PET-OMAD-S (machine-learned potential) run on PtTi (space group No. 123) finished: energy relative to the P213 structure = -83.99 meV/atom
PET-MAD-S 1.6 (machine-learned potential) run on RhSn (space group No. 12) finished: energy relative to the P213 structure = 60.14 meV/atom